Simulation summary

With r2SCAN+rVV10, we obtain for silver ruthenium fluoride (AgRuF6) in R-3 an enthalpy of formation of -1.9 eV/atom.
Calculations on La2Pd3Zn14 intermetallic in R-3m with r2SCAN yield a magnetic moment of 0.0 Bohr magnetons per atom.
With r2SCAN, we obtain for Eu2RhSi3 in Pmm2 an enthalpy of formation of -0.7 eV/atom.
With r2SCAN, we obtain for U3GeN4 in P4/mmm a calculated bandgap energy of 0.0 eV.
Calculations on cobalt tungsten iodide (CoWI5) in Ama2 with r2SCAN+U+rVV10 yield a calculated density of 5.31 g/cc and an energy relative to competing phases of 45 meV atom⁻¹.
Calculations on gold indium selenide (Au3InSe4) in Ibam with r2SCAN+rVV10 yield a calculated density of 8.02 g/cc, an energy relative to competing phases of 47 meV atom⁻¹ and a cohesive energy per atom of 3.33 eV/atom.
Calculations on Zr2N2Te in P-3m1 with PBE yield an atomic volume of 17 Å³/atom.
With r2SCAN, we obtain for BaAlSnBi intermetallic in I4/mmm an atomic volume of 32 Å³/atom.
Calculations on Fe2Ni2SiP in P21/m (no spin) with r2SCAN yield a calculated density of 7.53 g/cc, a cohesive energy per atom of 4.65 eV/atom and a N(E_F) of 0.733 per eV per atom.
With HSE06, we obtain for Rb2Pb3O7 in P31m a calculated bandgap energy of 1.8 eV.
With r2SCAN, we obtain for Pt2CoGa intermetallic in I4/mmm a largest site-resolved magnetic moment of 2.04 Bohr magnetons, a saturation magnetic polarisation J_s of 0.46 T, a magnitude of the spin polarization at the Fermi level of 6 % and a min(E_non-FM) − E_FM of 67 meV per magnetic atom.
With r2SCAN, we obtain for Sc3Cu2Sn3 intermetallic in P3m1 (no spin) an enthalpy of formation of -0.6 eV/atom.
Calculations on sodium vanadium hydride (NaVH4) in P4/mmm with r2SCAN yield a largest site-resolved magnetic moment of 1.27 Bohr magnetons, a saturation magnetic polarisation J_s of 0.00 T, a magnitude of the spin polarization at the Fermi level of 0.0 % and a min(E_non-FM) − E_FM of -125 meV per magnetic atom.
Calculations on thallium calcium iodide (TlCaI3) in Pnma with r2SCAN+rVV10 yield an enthalpy of formation of -1.4 eV/atom.
With r2SCAN, we obtain for YCrO2S in Imma an atomic volume of 14 Å³/atom.
Calculations on potassium hexachlorohafnate(IV) (K2HfCl6) in I4/m with HSEsol yield an atomic volume of 28 Å³/atom.